{"formula": "thermal ALD of TiN on N/Ti-terminated TiN(100) from Ti(CH3)2Cp2, then NH3, then H2", "case": "doses: 10 Pa for 2 s then 100 Pa for 10 s then 100 Pa for 10 s, with 5 s purges", "xc": "a mean-field microkinetic model on optB88-vdW//rev-vdW-DF2 (worse than guessing on published processes)", "remark": "this model missed its lab check; the model lacks some of a nitride's states, so a lack of growth may be false; the model has no sink for the precursor's carbon, so any that stays limits growth; self-limited growth", "net N loading per cycle at T = 300 °C [atoms/nm²]": 0.49, "net Ti loading per cycle at T = 300 °C [atoms/nm²]": 0.49, "net N loading per cycle at T = 400 °C [atoms/nm²]": 2.4, "net Ti loading per cycle at T = 400 °C [atoms/nm²]": 2.4}